PET-MAD run on monoclinic Rh2IrS4 (C2/m, no. 12), (100) face finished: non-dissociative H2 adsorption energy for structures optimised and evaluated with a machine-learning interatomic potential = -0.10 eV
PET-MAD run on RbCr3O5 (P21/m), (001) surface finished: non-dissociative H2 adsorption energy for structures optimised and evaluated with a machine-learning interatomic potential = -0.10 eV
PET-MAD run on tetragonal Zr2CuSb3 (P-4m2, no. 115), (001) face finished: non-dissociative H2 adsorption energy for structures optimised and evaluated with a machine-learning interatomic potential = -0.24 eV
PET-MAD run on orthorhombic CuAsTe (Pnma, no. 62), (100) face finished: non-dissociative H2 adsorption energy for structures optimised and evaluated with a machine-learning interatomic potential = -0.06 eV